Computed values

Task: estimate the PBEsol result for interstitial Br in β-Ga2O3 (space group C2/m) (in the lowest form on its migration path) (remark: not checked against measurements).
Answer: relaxation volume ΔV$_{rel}$ of the +1 charge state, Fermi energy at the valence band edge 22.8 Å3 and V$_{rel}$ (q = +1, E$_{F}$ = CBM) 30.1 Å3

Q: What does r²SCAN give for a phosphorus interstitial defect (P$_{\mathrm{i}}$) in cubic NiSi$_{2}$ (space group Fm$\bar{3}$m) (remark: the real crystal may never be dilute in its defects)?
A: The ΔV$_{rel}$, 192-site supercell is 23.4 Å3, the separation between the defect atom and its nearest Ni neighbour is 2.12 angstrom and the QTAIM charge of the P defect atom is -1.47 e.

Q: What does RPBE give for molybdenum incorporated on the ruthenium sublattice (MoRu) in CsCl-type RuAl (remark: not checked against measurements)?
A: The relaxation volume is 3.9 Å3, the formation energy sensitivity to equibiaxial tensile strain in the (001) plane, ∂E$_{form}$/∂ε is -50 meV/% and the ∂E$_{form}$/∂ε for [100] uniaxial loading with free lateral relaxation, tensile strain positive is -17 meV/%.

Task: estimate the HSE06 result for a vacancy of O next to interstitial H in HfZrO4 (space group Pc) (an ordered alloy, in its lowest form at each charge) (remark: not checked against measurements).
Answer: relaxation volume ΔV$_{rel}$ of the -3 charge state, Fermi energy at the valence band edge 4.0 Å3, V$_{rel}$ (q = -3, E$_{F}$ = CBM) -1.2 Å3, strain derivative of the defect formation energy, dE_f/dε, for biaxial tension in the (001) plane, q = -3, E$_{F}$ at the VBM 27 meV/% and first derivative of the defect formation energy with respect to tensile strain, [100] uniaxial stress, q = -3, Fermi level pinned at the top of the valence band 94 meV/%

Q: What does HSE06 give for a fluorine–boron defect pair (F$_{\mathrm{i}}$–B$_{\mathrm{Si}}$) in 4H-SiC (space group P6$_{3}$mc) (charge-state-specific ground-state geometry) (remark: not checked against measurements)?
A: The relaxation volume ΔV$_{rel}$ of the 0 charge state is 3.9 Å3, the biaxial strain coefficient of the formation energy, (001) plane, tensile strain positive, charge state q = 0 is 161 meV/%, the strain sensitivity of the defect formation energy under [100] uniaxial tensile stress, signed minimum over orientations (q = 0) is 55 meV/% and the strain derivative of the defect formation energy for uniaxial stress along [100] (tensile strain positive), charge state 0, maximum over defect orientations is 76 meV/%.

Task: estimate the DD-r²SCAN result for interstitial Zr in diamond cubic Si (space group Fd-3m) (in its lowest form at each charge) (remark: the spin is unsure).
Answer: relaxation volume ΔV$_{rel}$ of the 0 charge state 13.6 Å3, biaxial strain coefficient of the formation energy, (001) plane, tensile strain positive, charge state q = 0 -106 meV/%, strain sensitivity of the defect formation energy under [110] uniaxial tensile stress, signed minimum over orientations (q = 0) -52 meV/% and strain derivative of the defect formation energy for uniaxial stress along [110] (tensile strain positive), charge state 0, maximum over defect orientations -48 meV/%

Q: What does DD-r²SCAN give for tantalum incorporated on the gallium sublattice (TaGa) in monoclinic InGaZnO$_{4}$ (space group P2/m) (cation-ordered structure, lowest-energy configuration for each charge state) (remark: not checked against measurements)?
A: The relaxation volume ΔV$_{rel}$ of the +2 charge state, Fermi energy at the valence band edge is 12.2 Å3, the V$_{rel}$ (q = +2, E$_{F}$ = CBM) is 19.6 Å3, the strain derivative of the defect formation energy, dE_f/dε, for biaxial tension in the (001) plane, q = +2, E$_{F}$ at the VBM is 91 meV/% and the first derivative of the defect formation energy with respect to tensile strain, [100] uniaxial stress, q = +2, Fermi level pinned at the top of the valence band is 12 meV/%.

Task: estimate the HSE06 result for Cu on La's site in hexagonal La2O3 (space group P-3m1) (in its lowest form at each charge) (remark: not checked against measurements).
Answer: relaxation volume ΔV$_{rel}$ of the -2 charge state, Fermi energy at the valence band edge 7.6 Å3, V$_{rel}$ (q = -2, E$_{F}$ = CBM) 5.9 Å3, strain derivative of the defect formation energy, dE_f/dε, for biaxial tension in the (001) plane, q = -2, E$_{F}$ at the VBM -77 meV/%, lowest slope of formation energy vs. tensile strain among defect orientations, uniaxial stress along [100], charge -2, Fermi level at the valence band maximum -15 meV/% and strain coefficient of the formation energy (tension positive) for uniaxial loading along [100] with free lateral relaxation, most positive over orientations, charge -2, Fermi level at E$_{V}$ -9 meV/%

Q: What does PBEsol give for W on Zr's site in rock-salt ZrN (space group Fm-3m) (remark: not checked against measurements)?
A: The relaxation volume is -4.4 Å3, the formation energy sensitivity to equibiaxial tensile strain in the (001) plane, ∂E$_{form}$/∂ε is 120 meV/% and the ∂E$_{form}$/∂ε for [100] uniaxial loading with free lateral relaxation, tensile strain positive is 50 meV/%.

Q: What does HSE06 give for manganese incorporated on the hafnium sublattice (MnHf) in m-HfO$_{2}$ (charge-state-specific ground-state geometry) (remark: not checked against measurements)?
A: The relaxation volume ΔV$_{rel}$ of the -1 charge state, Fermi energy at the valence band edge is -0.3 Å3 and the V$_{rel}$ (q = -1, E$_{F}$ = CBM) is -0.4 Å3.

Task: estimate the DD-r²SCAN result for O on P's site next to a vacancy of In in zinc-blende InP (space group F-43m) (in its lowest form at each charge).
Answer: relaxation volume ΔV$_{rel}$ of the -1 charge state, Fermi energy at the valence band edge -28.1 Å3, V$_{rel}$ (q = -1, E$_{F}$ = CBM) -42.2 Å3, lowest (most negative or least positive) strain derivative of the formation energy among defect orientations, (001) biaxial tension, charge state -1, Fermi level at the valence band maximum 92 meV/%, (dE_f/dε_∥)_max over orientations, (001) biaxial strain, tension positive, q = -1, E$_{F}$ = E$_{VBM}$ 125 meV/%, lowest slope of formation energy vs. tensile strain among defect orientations, uniaxial stress along [110], charge -1, Fermi level at the valence band maximum 24 meV/% and strain coefficient of the formation energy (tension positive) for uniaxial loading along [110] with free lateral relaxation, most positive over orientations, charge -1, Fermi level at E$_{V}$ 99 meV/%

Q: What does DD-r²SCAN give for germanium incorporated on the nitrogen sublattice (GeN) in 2H-AlN (charge-state-specific ground-state geometry) (remark: not checked against measurements)?
A: The relaxation volume ΔV$_{rel}$ of the +1 charge state, Fermi energy at the valence band edge is 16.9 Å3, the V$_{rel}$ (q = +1, E$_{F}$ = CBM) is 23.9 Å3, the strain derivative of the defect formation energy, dE_f/dε, for biaxial tension in the (001) plane, q = +1, E$_{F}$ at the VBM is -307 meV/%, the lowest slope of formation energy vs. tensile strain among defect orientations, uniaxial stress along [100], charge +1, Fermi level at the valence band maximum is -135 meV/% and the strain coefficient of the formation energy (tension positive) for uniaxial loading along [100] with free lateral relaxation, most positive over orientations, charge +1, Fermi level at E$_{V}$ is -59 meV/%.